- MgSc2Al in Fm-3m: DFT (LDA) second-order elastic constant C<sub>44</sub> 81.20 GPa, Hill-averaged Poisson ratio 0.239, longitudinal wave velocity of the polycrystalline aggregate 6.686 km s⁻¹, polycrystalline shear wave velocity 3.913 km s⁻¹, Debye temperature from elastic wave velocities 479.3 K
- LaTlSe<sub>2</sub> in #166: DFT-HSE06 theoretical VBM–CBM gap 2.23 eV
- HgTl<sub>2</sub>PbCl<sub>4</sub> in #12, (100) in-plane biaxial strain of -2%: r2SCAN0 theoretical minimum direct energy gap 4.043 eV
- L12 Cu3Al in Pm-3m: rSCAN (remark: doubtful: it includes the strain energy of another functional's geometry) relative total energy (Fm-3m phase taken as zero) -8.00 meV per atom